formula  space group  method  remark  ΔH_mix relative to ZrPtGe (Pnma) and ZrPdGe (Pnma) [meV atom⁻¹]
Zr2PdPtGe2  Pmc21  optB88-vdW  doubtful: it includes the strain energy of another functional's geometry  -4.929